DFT results

Compound & Symmetry & System & Method & Remark & Result \\
\hline
Hf2ZrVN4 & P-6m2, hexagonal & - & r²SCAN+D3(BJ)-ATM+SOC & - & average DOS within approximately ±0.2 eV of the Fermi level 0.520 states/eV per atom \\
TaZr3Ti2N6 & P-3m1, trigonal & - & N12 & - & theoretical VBM–CBM gap 0.00 eV \\
InAlPSb & R3m & - & HSE06 & - & E_f -0.28 eV atom⁻¹ \\
HfPt2S2Se4 & C2/m, monoclinic & - & r²SCAN+SOC & doubtful: it includes the strain energy of another functional's geometry & E_f -0.84 eV atom⁻¹ \\
ScSbO4 & Cmmm, orthorhombic & - & r2SCAN & - & lattice parameter a 6.611 Å; b 6.887 Å; c lattice constant 3.138 Å; D_calc 5.362 g/cm3; mean NN distance 1.996 Å \\
V8Pd & I4/mmm, tetragonal & - & PBEsol & - & mean atomic volume 13.1 Å^3/atom \\
Sn2PtSe6 & P-31m, trigonal & (0001) in-plane biaxial strain of -0.75% & r²SCAN+rVV10 & - & lattice parameter a 6.490 Å; c lattice constant 6.168 Å; D_calc 6.689 g/cm3; mean NN distance 2.554 Å; minimum distance from Pt to its nearest neighbors 2.514 Å; distance from Pt to its farthest first-shell neighbor 2.514 Å \\
TiZnIn2 & P4/mmm, tetragonal & - & PBEsol & - & θD from the mean sound velocity 338.9 K \\